DFT results

When gas-phase ligand exchange between MoO₂Br₂ and TiCl₄ to form MoO₂BrCl and TiBrCl₃ is calculated with r2SCAN-D4//ωB97X-D3(BJ) (remark: not checked against measurements; a lower saddle may exist), the transition-state enthalpy at 298 K (relative to the separated reactants, singlet path, step 2 of 2) is 28.6 kJ/mol.

We ran r2SCAN+rVV10 on a gain peak (mostly the N-H stretch of hydrogen-bonded NH bonded to two Si; the lower in wavenumber of 2 such) in the infrared difference spectrum (after less before, reacting groups only, field normal to the surface, 20 cm-1 line width) of the step N-H* + SiCl4 → N-SiCl3* + HCl on β-Si3N4(0001) with 6.0 NH2 and 6.0 NH per nm² (1.5 nm² cell) (remark: such values missed their lab check in r2SCAN+rVV10; the product may have lower forms) and found that its harmonic wavenumber is 2987 cm-1.

When the complex of SnClI with SiH₂ClI formed when SnCl₂ and SiH₂I₂ exchange ligands in the gas phase (spin multiplicity 1) is calculated with r2SCAN-D4//ωB97X-D3(BJ) (remark: not checked against measurements), the enthalpy at 298 K relative to the separated reactants is -49.2 kJ/mol.

We ran ωB97M-V//ωB97X-D3(BJ) on the gas-phase protolysis Mo(N(CH3)2)4 + CH3CH(CH3)OH → Mo(CH3CH(CH3)O)(N(CH3)2)3 + HN(CH3)2 (remark: this method missed its lab check on transition metals' reaction enthalpies) and found that its reaction enthalpy at 298 K is -23.7 kJ/mol, its Gibbs energy of reaction at 100 °C and 1 bar is -22.5 kJ/mol, its Gibbs energy of reaction at 200 °C and 1 bar is -22.0 kJ/mol, its Gibbs energy of reaction at 300 °C and 1 bar is -21.5 kJ/mol and its Gibbs energy of reaction at 400 °C and 1 bar is -21.0 kJ/mol.

When GaAlAs2 (P-4m2) with C on 1.56% of the As sites (3.4×10²⁰ cm⁻³) (ordered alloy, periodic array of neutral dopants, at the undoped r2SCAN lattice, no spin-orbit coupling) is calculated with TASK on r2SCAN geometries (remark: not checked against measurements), the shift on doping of the lowest level into which the conduction band edge splits is -0.045 eV, the spectral weight of the lowest level into which the conduction band edge splits is 42 %, the shift on doping of the second-lowest level into which the conduction band edge splits is 0.033 eV, the spectral weight of the second-lowest level into which the conduction band edge splits is 49 %, the shift on doping of the third-lowest level into which the conduction band edge splits is 0.158 eV and the spectral weight of the third-lowest level into which the conduction band edge splits is 7 %.

We ran DD-r2SCAN on carbon on the oxygen site (C(O)) in B1 MgO (M_tot = 3 μ_B at q = +1, M_tot = 2 μ_B at q = 0) and found that its transition level above valence band (+1/0) is 3.64 eV and its transition level below conduction band (+1/0) is 4.98 eV.

When the etch step (*Ge)2(*GeH)Si(OH) + HF(g) + H2O(g) → (*Ge)2SiF(OH) + *GeH2 + H2O(g) (HF breaking the Si-Ge dimer bond, with H2O as the proton's relay) on Si₀.₅Ge₀.₅(100) with each Si–Ge dimer capped by OH at Si and H at Ge, alternating sides along the row (at the Si atom initially bonded to one O (1.66 Å) and three Ge (2.39, 2.39, 2.46 Å), 2.46 Å bond cleaved, 1.22 nm² surface cell) is calculated with r2SCAN+rVV10 (remark: one random arrangement of the alloy), the length of the new Si-F bond in the product is 1.60 Å and the length of the new Ge-H bond in the product is 1.52 Å.

We ran r2SCAN on HSE06 geometries on the calcium-zinc pair (Ca(Ga)–Zn(Ga)) in beta-Ga₂O₃ (charge -1, spin 1/2, on the Ga site with 4 O at a mean 1.84 Å and the Ga site with 6 O at a mean 2.00 Å, about C1 symmetry, nucleus: Ca with 6 O at 2.18 to 2.32 Å, part of the defect, 2.24 Å from the atom with the most spin) and found that its quadrupole coupling eQVzz/h of ⁴³Ca is 2.91 MHz and its net spin on the atom (in its Voronoi cell) is -0.004 electrons.

We ran rev-vdW-DF2 on the reaction Ti(N(CH3)2)3(Cp)* → Ti(cyclo[CCHCHCHCH])(N(CH3)2)3* + H* on Si-terminated C54-TiSi2(111) precovered with 2.8 (Cp) per nm² (simulation cell of 1.82 nm² in the surface plane) and found that its C-H distance in the transition state (breaking bond) is 1.54 Å, its magnitude of the transition state's imaginary frequency (rigid slab) is 776 cm-1, its net Bader charge on the adsorbate in the transition state is -0.69 e and its zero-point correction to the forward barrier is -0.11 eV.

We ran TASK on C_i near the SiO₂/Si₃N₄ interface (1.3 Å into the amorphous SiO2 from interface 2, bonded to 1 N + 1 O + 1 Si at charge +2, bonded to 1 O + 2 Si at charge -2) (remark: one site in one model; one charge is only metastable; the defect moves or rebonds away from this site; its depth differs with its charge; the same calculation in HSE06 missed its lab check) and found that its transition level above valence band of amorphous Si3N4 (+2/0) is -0.75 eV and its transition level above valence band of amorphous Si3N4 (+1/0) is -1.55 eV.

When aqueous-phase scission of the germanium–selenium bond in GeH₂(OH)-SeGeH₃ (a molecular model for GeSe) by H₃PO₄ (3 additional explicit water molecules, 1 M etchant, direct pathway without adduct formation) is calculated with ωB97M-V/C-PCM//B3LYP-D4 (remark: this method missed its lab check; rough, as its top isn't a saddle), the Gibbs energy barrier at 25 °C (largest rise from the reactants or any minimum reached first) is 83.3 kJ/mol and the log10 of the Eyring rate per bond in s⁻¹ (25 °C, 1 mol/L of etchant) is -1.8.

When the band of the symmetric C-H stretch of CH3 bonded to Si (the lower in wavenumber of 2 such; one mode per cell) at the reacting site after the step SiMe3(NMe2) → SiMe3* + NMe2* on bare GaN(10-10) (1.0 nm² cell) is calculated with r2SCAN+rVV10 (remark: the product may have lower forms), the harmonic wavenumber is 2962 cm-1, the anharmonic wavenumber (Morse estimate) is 2832 cm-1 and the harmonic wavenumber with D in place of H is 2134 cm-1.

When Ir_i in amorphous GeSe (q = 0, ensemble mean over amorphous models, lowest-energy site in each) is calculated with HSE06 on r2SCAN geometries (remark: not checked against measurements; a learned potential made the glass; charge or spin leaves the guest in some cells; an electronic state is unsure), the solution energy (against a free Ir atom) is -7.23 eV.

When the reaction O-H* + InMe3 → O-InMe2* + CH4 (first ligand exchange) on α-quartz SiO2(0001) with 9.7 geminal silanols per nm² (1.44 nm² cell) is calculated with HSE06-D3(BJ)//r2SCAN+rVV10 (remark: r2SCAN+rVV10 missed its lab check on barriers), the activation barrier (from the adsorbed state) is 0.57 eV, the transition-state energy (relative to the separated reactants) is -0.16 eV, the reverse barrier (from the adsorbed products) is 1.96 eV and the overall barrier (largest rise from any state to a later one, desorption included) is 0.57 eV.

When the reaction O-H* + WF6 → O-WF5* + HF (first ligand exchange) on hydroxylated hexagonal La2O3(0001), with 10.0 OH per nm² (1.20 nm² cell) is calculated with rev-vdW-DF2//r2SCAN+rVV10 (remark: not checked against measurements; other bonds change too), the reaction energy (from the separated reactants to the separated products) is -2.13 eV, the reaction energy (from the separated reactants to the adsorbed products, before desorption) is -2.70 eV and the desorption energy of the gaseous product is 0.57 eV.

We ran PBE0-D3(BJ)/SMD//B3LYP-D4 on the aqueous cleavage of the Ti-N bond of Ti(OOH)(OH)2-NHTi(OH)3 (a cluster model of titanium nitride in peroxide) by HF with H3O⁺ (3 further explicit waters, etchant at 1 mol/L, its parts already together, a path on which the metal first binds the new group) (remark: this method missed its lab check; includes the metal's uptake of water; the metal may hold too few waters; forms with a further bridge, which can be much lower, were left out) and found that its Gibbs energy of the reactant complex relative to the separated reactants (25 °C) is -36.3 kJ/mol, its Gibbs energy of the first transition state relative to the separated reactants (Ti-F forms, 25 °C) is -4.8 kJ/mol, its Gibbs energy of the intermediate relative to the separated reactants (with the bond whole and a new group other than water on the metal, 25 °C) is -59.3 kJ/mol, its Gibbs energy of the second transition state relative to the separated reactants (Ti-N breaks, 25 °C) is -35.9 kJ/mol and its Gibbs energy of the product complex relative to the separated reactants (25 °C) is -136.5 kJ/mol.

When an ordered monolayer of the phosphonic acid C11H26NO3P (R-PO(OH)2 → RPO3H* + H*, R = 11-aminoundecyl, H* on a surface anion) on (001) face of bare monoclinic HfO₂ (coverage 2.53 molecules nm⁻², 2 per surface cell) is calculated with BEEF-vdW on rev-vdW-DF2 geometries (remark: not checked against measurements; the surface may rebuild to a lower form; protons moved, so the layer isn't quite the equation's product; includes a rearrangement of the surface), the reaction energy per molecule (from the uncoated surface and the gas, negative if favourable) is -3.56 eV.

We ran r2SCAN meta-GGA on the carbon-vacancy pair (Cᵢ–V(Al)) in YAl₃ [P6₃/mmc] (remark: probably only metastable against splitting into two defects; another form has nearly the same energy) and found that its relaxation volume (288-site supercell) is -5.8 Å³, its distance from the defect atom to the nearest Al atom is 1.99 Å, its distance from the C defect atom to the center of the vacant site is 1.43 Å and its Bader charge of the C defect atom is -3.26 e.

We ran HSE06 hybrid DFT on a Ge dangling bond (backed by three O) with B in place of the Ge near the interface of GeO2 on Ge(001) (3.6 Å into the amorphous GeO2 from interface 2) (remark: one site in one model) and found that its net spin moment (charge state 0) is 0.00 μB, its length of the B atom's shortest bond, to O (charge state 0) is 1.353 Å and its intrinsic atomic orbital (IAO) charge of the B atom (charge state 0) is 0.70 e.

We ran r2SCAN ΔSCF on HSE06 geometries on a Si atom (bonded to 4 Si at 2.36 to 2.37 Å; 2.9 Å from the defect's centre; 2.0 Å into the Si from the interface) at interstitial H (charge -1; 1.9 Å into the Si from the interface) in a stack of Si/Si₀.₇₅Ge₀.₂₅(001) pseudomorphic heterostructure (remark: atoms' shifts narrowly missed their lab check; one small model of the interface; the frozen core made Si's shifts 12% too large in test molecules; includes this model's interface dipole) and found that its core-level Si 2p binding-energy shift (relative to the mean line inside the Si0.75Ge0.25 without the defect) is -0.28 eV.

When Ti(NMe2)4 adsorbed on bare Cu(100) (coverage 0.99 per nm², intact) is calculated with r2SCAN+rVV10, the net Bader charge on the adsorbate is -0.08 e and the work function change on adsorption is -1.76 eV.

When an isolated 1.94 nm thick (100) slab of IrSi [Pnma] (slab of 21 atomic planes cleaved to leave Si 1.00 Å above the underlying Ir plane on each face, conduction along [010] at 300 K) is calculated with PBEsol + non-self-consistent spin-orbit coupling on rescaled r2SCAN geometries (remark: not checked against measurements), the ballistic conductance per width (Fermi level shifted by -0.2 eV) is 11.9 G₀/nm, the ballistic conductance per width (Fermi level shifted by -0.1 eV) is 14.5 G₀/nm, the ballistic conductance per width (Fermi level shifted by +0.1 eV) is 14.7 G₀/nm and the ballistic conductance per width (Fermi level shifted by +0.2 eV) is 13.0 G₀/nm.

When the reaction Al(N(CH3)2)3* → Al(N(CH3)2)2* + N(CH3)2* on Al/Sc-terminated Al3Sc(111) precovered with 2.0 acac per nm² (2.03 nm² cell, acac: acetylacetonate) is calculated with harmonic transition-state theory on optB88-vdW//rev-vdW-DF2 (remark: the same calculation in rev-vdW-DF2 missed its lab check on clean surfaces' barriers; may be too fast, as any rise to the separated fragments isn't counted), the log10 of the reaction probability per collision from the gas (300 °C, if the layer doesn't block it) is 0.0.

We ran ωB97M-V//ωB97X-D3(BJ) on the gas-phase abstraction Ta((CH3)3CN)(N(CH3)2)3 + OH → Ta(CH3C(CH2)(CH3)N)(N(CH3)2)3 + H2O (remark: this method missed its lab check on transition metals' reaction enthalpies) and found that its reaction enthalpy at 298 K is -59.2 kJ/mol, its Gibbs energy of reaction at 100 °C and 1 bar is -68.8 kJ/mol, its Gibbs energy of reaction at 200 °C and 1 bar is -71.5 kJ/mol, its Gibbs energy of reaction at 300 °C and 1 bar is -74.3 kJ/mol and its Gibbs energy of reaction at 400 °C and 1 bar is -77.2 kJ/mol.